At the revTPSS level, Zr2VIr3Si3 [Amm2] shows a density of states within about 0.2 eV of the Fermi energy of 0.503 states/eV per atom, a near-E_F spin polarization of 4.96 % and a max. atomic spin moment m_s of 1.373 μB.